Calculated properties

HfO2(-111) (monoclinic, hydroxylated, 2.3 terminal OH nm⁻² + 2.3 bridging OH nm⁻²), Nb atom (bonded to 5 Cl, and to O of the surface) of intact adsorbed NbCl5, adsorbate coverage of 0.76 per nm²
functional: r2SCAN ΔSCF on r2SCAN+rVV10 geometries
remark: not checked against measurements; a bond of the surface opens; less sure for a transition metal in a compound
initial-state contribution to the Nb 3d5/2 core-level shift relative to Nb bonded to 5 Cl in gas-phase NbCl5: -0.60 eV